DFT results

| Formula | Symmetry | System | Method | Remark | Result |
|---|---|---|---|---|---|
| TaTiBa<sub>2</sub>O<sub>6</sub> | Fm-3m, No. 225 | - | r2SCAN | doubtful | electronic DOS in a window of about ±0.4 eV centered on the Fermi energy 0.232 states/eV per atom |
| GaIn<sub>6</sub>Ca | P4/mmm, No. 123 | - | LDA | - | electronic DOS in a window of about ±0.4 eV centered on the Fermi energy 0.450 states/eV per atom |
| zirconium ditelluride (ZrTe<sub>2</sub>) | C2/m, No. 12 | Sb<sub>Te</sub>, 1 out of 24 | HSE06+D3(BJ) | - | electronic DOS in a window of about ±0.4 eV centered on the Fermi energy 0.217 states/eV per atom |
| PdFeP | P4/nmm, No. 129 | S<sub>P</sub>, 1 out of 8 | rev-vdW-DF2 | - | electronic DOS in a window of about ±0.4 eV centered on the Fermi energy 0.956 states/eV per atom |
| D0c AlPt<sub>3</sub> | - | Ag<sub>Al</sub>, 1 out of 8 | r2SCAN | - | electronic DOS in a window of about ±0.4 eV centered on the Fermi energy 0.633 states/eV per atom |
| AgPd<sub>2</sub>Y<sub>5</sub> | Fmmm, No. 69 | Va<sub>Y</sub><sup>0</sup> (3-fold site), supercell of 32 atoms | HISS | - | electronic DOS in a window of about ±0.4 eV centered on the Fermi energy 0.802 states/eV per atom |
| InRh<sub>3</sub>Mg<sub>3</sub> | R-3m, No. 166 | Cu<sub>Rh</sub>, 1 out of 12 | TM | - | electronic DOS in a window of about ±0.4 eV centered on the Fermi energy 0.294 states/eV per atom |
| MgCu2O4 | Imma | neutral Mg-on-Cu antisite (6-fold site), 28-atom cell | r2SCAN | doubtful | electronic DOS in a window of about ±0.4 eV centered on the Fermi energy 0.452 states/eV per atom; spin polarisation in the vicinity of the Fermi level -56.21 %; total magnetization of the cell 5.083 μ_B; max. atomic spin moment m<sub>s</sub> 0.760 μ_B |
| ZnAg<sub>3</sub>Sc<sub>2</sub>Mg<sub>2</sub> | P-4m2, No. 115 | Ag<sub>Mg</sub><sup>0</sup>, supercell of 32 atoms | SG4 | - | electronic DOS in a window of about ±0.4 eV centered on the Fermi energy 0.597 states/eV per atom |
| θ-Al2Cu | I4/mcm | V substituting for Cu, 25% V | SG4 | - | electronic DOS in a window of about ±0.4 eV centered on the Fermi energy 0.520 states/eV per atom |
| Pt<sub>3</sub>Ti<sub>5</sub> | P-4m2, No. 115 | - | HSE12s | - | electronic DOS in a window of about ±0.4 eV centered on the Fermi energy 0.521 states/eV per atom |
| SnIrZr | P-62c, No. 190 | In<sub>Sn</sub>, 1 out of 12 | r2SCAN | - | electronic DOS in a window of about ±0.4 eV centered on the Fermi energy 0.347 states/eV per atom |
| NiZr<sub>6</sub>Si<sub>5</sub> | Amm2, No. 38 | middle pair | HSE06 | - | electronic DOS in a window of about ±0.4 eV centered on the Fermi energy 0.444 states/eV per atom |
| Si<sub>3</sub>C | P-1, No. 2 | P<sub>Si</sub> (site 5 of 6), 1 out of 24 | rMS-RPBEl | - | electronic DOS in a window of about ±0.4 eV centered on the Fermi energy 0.142 states/eV per atom |
| niobium digermanide (NbGe<sub>2</sub>) | P3<sub>2</sub>12, No. 153 | Mn<sub>Nb</sub>, 1 out of 9 | optB86b-vdW | - | electronic DOS in a window of about ±0.4 eV centered on the Fermi energy 0.391 states/eV per atom; spin polarisation in the vicinity of the Fermi level 0.37 %; max. atomic spin moment m<sub>s</sub> 2.052 μ_B |
| MnCr2GeSe6 | R3 | neutral Xe interstitial, 30-atom cell | PBEsol | - | electronic DOS in a window of about ±0.4 eV centered on the Fermi energy 0.541 states/eV per atom; spin polarisation in the vicinity of the Fermi level 12.25 %; total magnetization of the cell 24.99 μ_B; max. atomic spin moment m<sub>s</sub> 3.323 μ_B |
| Al<sub>6</sub>Rh<sub>6</sub>Si<sub>2</sub>Ge | R-3, No. 148 | - | LDA | - | electronic DOS in a window of about ±0.4 eV centered on the Fermi energy 0.399 states/eV per atom |
| GaBPSb | Cm, No. 8 | - | OFR2 | - | electronic DOS in a window of about ±0.4 eV centered on the Fermi energy 0.066 states/eV per atom |
| Ni<sub>9</sub>VSc<sub>2</sub> | P4/mmm, No. 123 | - | GAM | - | electronic DOS in a window of about ±0.4 eV centered on the Fermi energy 0.724 states/eV per atom |
| PdIn | Pm-3m | - | r²SCAN+rVV10 | - | electronic DOS in a window of about ±0.4 eV centered on the Fermi energy 0.316 states/eV per atom |
| cubic Laves phase Pt<sub>2</sub>Nd | - | - | PBEsol | - | electronic DOS in a window of about ±0.4 eV centered on the Fermi energy 2.392 states/eV per atom; spin polarisation in the vicinity of the Fermi level 77.99 %; max. atomic spin moment m<sub>s</sub> 3.294 μ_B |
| FeSi-type AlPt | - | Ir<sub>Al</sub>, 1 out of 32 | HISS | - | electronic DOS in a window of about ±0.4 eV centered on the Fermi energy 0.188 states/eV per atom |
| BiAuPd<sub>4</sub>Mg<sub>2</sub> | R-3m, No. 166 | - | PBEsol | - | electronic DOS in a window of about ±0.4 eV centered on the Fermi energy 0.403 states/eV per atom |
| SnIn<sub>3</sub>Pd<sub>12</sub> | P4/mmm, No. 123 | Cd<sub>In</sub> (site 1 of 2), 1 out of 6 | r²SCAN+D3(BJ)-ATM | - | electronic DOS in a window of about ±0.4 eV centered on the Fermi energy 0.688 states/eV per atom |